LaCuSe2 (space group P21/c) was studied in r²SCANh, where its calculated largest energy gap near the Fermi level equals 1.768 eV and its calculated electronic gap between occupied and empty levels equals 1.768 eV.